Calculated properties

crystal, space group, system, theory, remark, result
"a-Si3N4 (4.3 NH2/nm², 4.3 NH/nm²) vs. a-SiO2 (4.1 OH/nm²)", -, "initial uptake of (ethylcyclopentadienyl)(pyrrolyl)ruthenium with no inhibitor, at 10 Pa precursor", transition-state theory on rev-vdW-DF2//r²SCAN+rVV10 (no better than guessing on published processes), "this method missed its lab check on sticking probabilities; first steps on ideal surfaces, not a film's selectivity; one patch of a glass that a learned potential made; the limits are for a further step that takes 1 s or no time; the slab has a lower form; this approach missed its lab check on selectivity; uptake on SiO2 is rough", lower limit of log10(uptake rate on Si3N4 / uptake rate on SiO2) at 150 °C -17.1; upper-bound log10 uptake-rate ratio Si3N4/SiO2 at 150 °C -10.2
amorphous oxide with a metal composition of In:Ga:Zn = 1:3:6, -, "Zn atom (bonded to 5 O; 3.02 Å from the defect) at an O vacancy holding one H (charge -1; as H on metal; the missing O was bonded to 1 In, 2 Ga and 1 Zn; nearest metals Ga at 1.7 Å, Ga at 1.7 Å, Zn at 1.9 Å, In at 2.6 Å and Ga at 3.2 Å)", DFT (r2SCAN), "such values missed their lab check; a learned potential made the glass; metals trap two of the electrons, and in HSE06 such forms are almost never as stable as charge +1", C_Q (e²qQ/h) of ⁶⁷Zn 23.4 MHz; electric-field-gradient (EFG) asymmetry η 0.42
gas-phase oxidative addition of H2 to Ir(acac)(CO)2 to give IrH2(acac)(CO)2, -, acac: acetylacetonate, transition-state theory with Eckart tunneling on PW6B95-D3(BJ)//ωB97X-D3(BJ), the same calculation in ωB97M-V missed its lab check on rates; may be far slower at low pressure, common logarithm of the high-pressure limiting rate coefficient in cm³ molecule⁻¹ s⁻¹ at 100 °C -27.2; common logarithm of the high-pressure limiting rate coefficient in cm³ molecule⁻¹ s⁻¹ at 200 °C -23.9; common logarithm of the high-pressure limiting rate coefficient in cm³ molecule⁻¹ s⁻¹ at 300 °C -21.7; common logarithm of the high-pressure limiting rate coefficient in cm³ molecule⁻¹ s⁻¹ at 400 °C -20.1
anatase TiO2, "I4_1/amd, #141", "titanium-site iron (Fe_Ti), charge -1, spin 5/2, about D2d symmetry, nucleus: Ti with 6 O at 1.90 to 2.00 Å, 3.03 Å from the atom with the most spin, mean of 4 alike", hybrid DFT (HSE06), hardly checked against measurements for such a metal, principal value of A(⁴⁷Ti) with the smallest magnitude -0.11 MHz; principal titanium-47 hyperfine parameter of intermediate magnitude -0.20 MHz; ⁴⁷Ti principal hyperfine coupling constant (largest in magnitude) -0.66 MHz; core contribution to A_iso(⁴⁷Ti) 0.04 MHz